transition-state theory on ωB97M-V//r2SCAN+rVV10 run on amorphous TiO2 surface with an OH density of 4.1 nm⁻², reaction O-[C5H13O2Si]* + HfCl4 → O-HfCl3* + [C5H13O2Si]Cl* at a full inhibitor layer of trimethoxy(propyl)silane (bound by Si(nPr)(OMe)3 + H* → SiC5H13O2* + CH4O; 2.0 per nm²), 1.46 nm² slab cell, gas phase at 10 Pa (remark: not checked against measurements; from a constrained structure, not a true saddle; one patch of a glass that a learned potential made; the product can fall back, so it assumes a further step that takes 1 s; the top may be a constrained point on the way into the layer; with estimated vibrations) finished: log10 of the net rate per site in s⁻¹, ignoring competing reactions (150 °C) = -11.9, log10 of the net rate per site in s⁻¹, ignoring competing reactions (250 °C) = -9.6, log10 of the net rate per site in s⁻¹, ignoring competing reactions (350 °C) = -9.6
transition-state theory on optB88-vdW//r2SCAN+rVV10 run on amorphous Al2O3 surface with an OH density of 7.2 nm⁻², reaction O-H* + MoCp2H2 → O-MoH2(C5H5)* + CpH (MoCp2H2 = bis(cyclopentadienyl)dihydridomolybdenum) at a full inhibitor layer of bis(dimethylamino)dimethylsilane (bound by SiMe2(NMe2)2 + H* → SiC4H12N* + C2H7N; 1.8 per nm²), less one molecule per cell,, 1.11 nm² slab cell, gas phase at 10 Pa (remark: not checked against measurements; one patch of a glass that a learned potential made; the slab has a lower form; with estimated vibrations) finished: log10 of the net rate per site in s⁻¹, ignoring competing reactions (150 °C) = -9.3, log10 of the net rate per site in s⁻¹, ignoring competing reactions (250 °C) = -6.8, log10 of the net rate per site in s⁻¹, ignoring competing reactions (350 °C) = -5.9
transition-state theory on optB88-vdW//r2SCAN+rVV10 run on amorphous HfO2 surface with an OH density of 6.7 nm⁻², reaction [C6H13S]* + HfCl4 → Cl* + [C6H13S]HfCl3 at a full inhibitor layer of hexanethiol (bound by HexSH + OH* → C6H13S* + H2O; 4.2 per nm²), less one molecule per cell,, 1.19 nm² slab cell, gas phase at 10 Pa (remark: not checked against measurements; a lower path may exist; from a constrained structure, not a true saddle; in the adsorbed product the ligand only bridges to the surface; one patch of a glass that a learned potential made; the products lie above the transition state; the separated products may be too high; the top may be a constrained point on the way into the layer; with estimated vibrations) finished: log10 of the net rate per site in s⁻¹, ignoring competing reactions (150 °C) = -5.5, log10 of the net rate per site in s⁻¹, ignoring competing reactions (250 °C) = -0.6, log10 of the net rate per site in s⁻¹, ignoring competing reactions (350 °C) = 2.6
transition-state theory on rev-vdW-DF2//r2SCAN+rVV10 run on methylated amorphous SiO2 with 2.8 × 10¹⁴ Si-CH3/cm² and 1.4 × 10¹⁴ OH/cm² (SiOCH model), reaction O-H* + AlEt3 → O-AlEt2* + C2H6 (AlEt3 = triethylaluminium), 1.45 nm² slab cell, gas phase at 10 Pa (remark: this method missed its lab check on sticking probabilities; one patch of a glass that a learned potential made; the slab may have a lower form) finished: log10 of the net rate per site in s⁻¹, ignoring competing reactions (150 °C) = 4.4, log10 of the net rate per site in s⁻¹, ignoring competing reactions (250 °C) = 4.2, log10 of the net rate per site in s⁻¹, ignoring competing reactions (350 °C) = 3.6, log10 of the net rate per site in s⁻¹, ignoring competing reactions (450 °C) = 2.9
transition-state theory on optB88-vdW//r2SCAN+rVV10 run on clean Cu(111) surface, reaction Ru(dmbd)(CO)3 → Ru(CO)3* + dmbd* (Ru(dmbd)(CO)3 = tricarbonyl(2,3-dimethylbutadiene)ruthenium) at a full inhibitor layer of butylphosphonic acid (bound by BuPO3H2 → PC4H10O3* + ½ H2; 5.4 per nm²), less one molecule per cell,, 1.48 nm² slab cell, gas phase at 10 Pa (remark: not checked against measurements; a surface atom is drawn up, over an unknown barrier; from a constrained structure, not a true saddle; the final products' energy is unknown; the inhibitors move aside, over an unknown barrier; the reference layer relaxed to a lower form; with estimated vibrations) finished: log10 of the net rate per site in s⁻¹, ignoring competing reactions (150 °C) = -37.1, log10 of the net rate per site in s⁻¹, ignoring competing reactions (250 °C) = -30.7, log10 of the net rate per site in s⁻¹, ignoring competing reactions (350 °C) = -26.3
transition-state theory on r2SCAN+rVV10 run on amorphous Si3N4 with 4.3 NH2 and 4.3 NH per nm², reaction [C11H19O2]* + RuO4 → [C11H19O2]O2RuO2* at a full inhibitor layer of 2,2,6,6-tetramethyl-3,5-heptanedione (enol) (bound by Hthd + NH2* → C11H19O2* + NH3; 1.7 per nm²), 1.16 nm² cell, gas at 10 Pa (remark: not checked against measurements; its edge-sharing tetrahedra may be unusually reactive; its electronic state is in doubt; one patch of a glass that a learned potential made; the product can fall back, so it assumes a further step that takes 1 s; the slab has a lower form; with estimated vibrations) finished: log10 of the net rate per site in s⁻¹, ignoring competing reactions (150 °C) = -6.4, log10 of the net rate per site in s⁻¹, ignoring competing reactions (250 °C) = -6.2, log10 of the net rate per site in s⁻¹, ignoring competing reactions (350 °C) = -7.3
transition-state theory on r2SCAN+rVV10 run on disordered RuO2 layer on Ru(0001), with 3.8 OH per nm² (a model of ruthenium's native oxide), reaction O-[C3H9Si]* + Ru(EtCp)2 → O-Ru(EtCp)* + [C3H9Si]EtCp (Ru(EtCp)2 = bis(ethylcyclopentadienyl)ruthenium) at a full inhibitor layer of (dimethylamino)trimethylsilane (bound by SiMe3(NMe2) + H* → SiC3H9* + C2H7N; 2.5 per nm²), 1.57 nm² cell, gas at 10 Pa (remark: not checked against measurements; from a constrained structure, not a true saddle; one patch of a glass that a learned potential made; the final products' energy is unknown; with estimated vibrations) finished: log10 of the net rate per site in s⁻¹, ignoring competing reactions (150 °C) = -45.9, log10 of the net rate per site in s⁻¹, ignoring competing reactions (250 °C) = -37.5, log10 of the net rate per site in s⁻¹, ignoring competing reactions (350 °C) = -31.7
transition-state theory on rev-vdW-DF2//r2SCAN+rVV10 run on TiN(100) (clean surface), reaction [C5H4N]* + Mo(PhEt)2 → [C5H4N]Mo(PhEt)* + PhEt (Mo(PhEt)2 = bis(ethylbenzene)molybdenum) at a full inhibitor layer of pyridine (bound by pyridine → C5H4N* + ½ H2; 4.5 per nm²), 1.78 nm² slab cell, gas phase at 10 Pa (remark: not checked against measurements; a structure isn't fully relaxed; from a constrained structure, not a true saddle; its electronic state is in doubt; the final products' energy is unknown; with estimated vibrations) finished: log10 of the net rate per site in s⁻¹, ignoring competing reactions (150 °C) = -67.8, log10 of the net rate per site in s⁻¹, ignoring competing reactions (250 °C) = -55.2, log10 of the net rate per site in s⁻¹, ignoring competing reactions (350 °C) = -46.6
transition-state theory on optB88-vdW//r2SCAN+rVV10 run on clean W(110) surface, reaction MoO2Cl2 → MoO2Cl* + Cl* at a full inhibitor layer of butanethiol (bound by BuSH → C4H9* + S* + ½ H2; 2.7 per nm²), 1.48 nm² slab cell, gas phase at 10 Pa (remark: not checked against measurements; from a constrained structure, not a true saddle; the adsorbed precursor is ionized, so this holds only at about one per cell; the inhibitors move aside, over an unknown barrier; the top may be a constrained point on the way into the layer; with estimated vibrations) finished: log10 of the net rate per site in s⁻¹, ignoring competing reactions (250 °C) = -1.2, log10 of the net rate per site in s⁻¹, ignoring competing reactions (400 °C) = -1.1, log10 of the net rate per site in s⁻¹, ignoring competing reactions (550 °C) = -1.3
transition-state theory on r2SCAN+rVV10 run on hydroxylated monoclinic ZrO2(-111), with 4.5 bridging OH per nm², reaction O-H* + SiMe3(NMe2) → O-SiMe3* + HNMe2 (SiMe3(NMe2) = (dimethylamino)trimethylsilane), 1.33 nm² cell, gas at 10 Pa (remark: this method missed its lab check on sticking probabilities; includes a rearrangement of the surface) finished: log10 of the net rate per site in s⁻¹, ignoring competing reactions (150 °C) = -0.6, log10 of the net rate per site in s⁻¹, ignoring competing reactions (250 °C) = -1.0, log10 of the net rate per site in s⁻¹, ignoring competing reactions (350 °C) = -1.3, log10 of the net rate per site in s⁻¹, ignoring competing reactions (450 °C) = -1.5
transition-state theory on r2SCAN+rVV10 run on clean Mo(110) surface, reaction MoO2Cl2 → MoO2Cl* + Cl* at a full inhibitor layer of CF3COOH (bound by CF3COOH → C2OF3* + O* + ½ H2; 3.9 per nm²), 1.54 nm² slab cell, gas phase at 10 Pa (remark: not checked against measurements; the product can fall back, so it assumes a further step that takes 1 s; with estimated vibrations) finished: log10 of the net rate per site in s⁻¹, ignoring competing reactions (250 °C) = -11.2, log10 of the net rate per site in s⁻¹, ignoring competing reactions (400 °C) = -9.2, log10 of the net rate per site in s⁻¹, ignoring competing reactions (550 °C) = -10.0
transition-state theory on rev-vdW-DF2//r2SCAN+rVV10 run on clean Ru(0001) surface, reaction TiI4 → TiI3* + I*, 1.01 nm² slab cell, gas phase at 10 Pa (remark: this method missed its lab check on sticking probabilities; a lower path may exist; other bonds change too) finished: log10 of the net rate per site in s⁻¹, ignoring competing reactions (150 °C) = 4.0, log10 of the net rate per site in s⁻¹, ignoring competing reactions (250 °C) = 4.0, log10 of the net rate per site in s⁻¹, ignoring competing reactions (350 °C) = 4.0, log10 of the net rate per site in s⁻¹, ignoring competing reactions (450 °C) = 3.9
transition-state theory on HSE06-D3(BJ)//r2SCAN+rVV10 run on Si0.5Ge0.5(100)-(2×1), with one H on each dimer atom, reaction Ge-H* + SiH2Cl2 → Ge-SiH2Cl* + HCl, 1.22 nm² cell, gas at 10 Pa (remark: r2SCAN+rVV10 missed its lab check on sticking probabilities; one random arrangement of the alloy; with estimated vibrations) finished: log10 of the net rate per site in s⁻¹, ignoring competing reactions (150 °C) = -14.6, log10 of the net rate per site in s⁻¹, ignoring competing reactions (250 °C) = -11.7, log10 of the net rate per site in s⁻¹, ignoring competing reactions (350 °C) = -9.7, log10 of the net rate per site in s⁻¹, ignoring competing reactions (450 °C) = -8.2
transition-state theory on optB88-vdW//r2SCAN+rVV10 run on Cu2O(100) surface bearing 5.6 bridging OH groups per nm², representing the native oxide of copper, reaction Si(nPr)(OMe)3 → Si(nPr)(OMe)2* + OMe* (Si(nPr)(OMe)3 = trimethoxy(propyl)silane), 1.43 nm² slab cell, gas phase at 10 Pa (remark: r2SCAN+rVV10 missed its lab check on sticking probabilities; a lower path may exist; a product has no bond to the surface, and might desorb; the product can fall back, so it assumes a further step that takes 1 s; with estimated vibrations) finished: log10 of the net rate per site in s⁻¹, ignoring competing reactions (150 °C) = -5.7, log10 of the net rate per site in s⁻¹, ignoring competing reactions (250 °C) = -5.8, log10 of the net rate per site in s⁻¹, ignoring competing reactions (350 °C) = -7.4, log10 of the net rate per site in s⁻¹, ignoring competing reactions (450 °C) = -8.8
transition-state theory on HSE06-D3(BJ)//r2SCAN+rVV10 run on NH2/OH/NH-terminated amorphous Si2N2O (1.7, 3.4 and 3.4 groups/nm², respectively), reaction O-[C3H9Si]* + MoCl5 → O-MoCl4* + [C3H9Si]Cl at a full inhibitor layer of (dimethylamino)trimethylsilane (bound by SiMe3(NMe2) + H* → SiC3H9* + C2H7N; 2.5 per nm²), 1.18 nm² slab cell, gas phase at 10 Pa (remark: not checked against measurements; from a constrained structure, not a true saddle; its edge-sharing tetrahedra may be unusually reactive; its electronic state is in doubt; one patch of a glass that a learned potential made; the slab has a lower form; with estimated vibrations) finished: log10 of the net rate per site in s⁻¹, ignoring competing reactions (250 °C) = -15.9, log10 of the net rate per site in s⁻¹, ignoring competing reactions (400 °C) = -13.0, log10 of the net rate per site in s⁻¹, ignoring competing reactions (550 °C) = -11.2
transition-state theory on r2SCAN+rVV10 run on amorphous Ta2O5 surface with an OH density of 4.7 nm⁻², reaction [C2H5O]* + MoO2Cl2 → Cl* + [C2H5O]MoO2Cl at a full inhibitor layer of ethanol (bound by EtOH + OH* → C2H5O* + H2O; 4.7 per nm²), less one molecule per cell,, 1.27 nm² slab cell, gas phase at 10 Pa (remark: not checked against measurements; in the adsorbed product the ligand only bridges to the surface; no saddle was found; one patch of a glass that a learned potential made; the products lie above the transition state; the slab has a lower form; with estimated vibrations) finished: log10 of the net rate per site in s⁻¹, ignoring competing reactions (250 °C) = 3.8, log10 of the net rate per site in s⁻¹, ignoring competing reactions (400 °C) = 3.8, log10 of the net rate per site in s⁻¹, ignoring competing reactions (550 °C) = 3.3
transition-state theory on HSE06-D3(BJ)//r2SCAN+rVV10 run on amorphous WO3 with 4.1 OH per nm² (a model of tungsten's native oxide), reaction OH* + H2 → H* + H2O, 1.46 nm² cell, gas at 10 Pa (remark: r2SCAN+rVV10 missed its lab check on barriers; an upper limit; from a constrained structure, not a true saddle; one patch of a glass that a learned potential made; with estimated vibrations) finished: log10 of the net rate per site in s⁻¹, ignoring competing reactions (150 °C) = -14.8, log10 of the net rate per site in s⁻¹, ignoring competing reactions (250 °C) = -11.2, log10 of the net rate per site in s⁻¹, ignoring competing reactions (350 °C) = -8.8, log10 of the net rate per site in s⁻¹, ignoring competing reactions (450 °C) = -7.0
transition-state theory on HSE06-D3(BJ)//r2SCAN+rVV10 run on Cl/Si(100)-(2×1) at one Cl per dimer atom, reaction Ge2H6 → GeH2(GeH3)* + H* (opening one of the surface's Si-Si bonds), 1.18 nm² slab cell, gas phase at 10 Pa (remark: r2SCAN+rVV10 missed its lab check on sticking probabilities; a lower path may exist; the product can fall back, so it assumes a further step that takes 1 s; with estimated vibrations) finished: log10 of the net rate per site in s⁻¹, ignoring competing reactions (150 °C) = -21.6, log10 of the net rate per site in s⁻¹, ignoring competing reactions (250 °C) = -17.6, log10 of the net rate per site in s⁻¹, ignoring competing reactions (350 °C) = -16.5, log10 of the net rate per site in s⁻¹, ignoring competing reactions (450 °C) = -16.0